Compound & System & Method & Remark & log₁₀ of the equilibrium fractional surface coverage of the undissociated molecule at 250 °C, reactions excluded \\
\hline
OH-terminated amorphous HfO$_{2}$ (6.7 OH nm⁻²) & HfCl4 adsorbed on a full inhibitor layer of 1,2,4-triazole (bound by triazole + OH* → C2H2N3* + H2O; 4.2 per nm²), 1.19 nm² supercell, gas pressure 10 Pa & transition-state theory on rev-vdW-DF2//r2SCAN+rVV10 & not checked against measurements; one patch of a glass that a learned potential made; with estimated vibrations & -2.2 \\